* RbNdTe2 in R-3m: r²SCAN+rVV10 (remark: 4f levels left out) first-order pressure coefficient of the electronic gap -79.8 meV/GPa, calculated band-gap deformation potential dE_g/d ln V 2.39 eV, calculated direct-gap volume deformation potential aV 2.23 eV, modulus of hydrostatic compression 29.9 GPa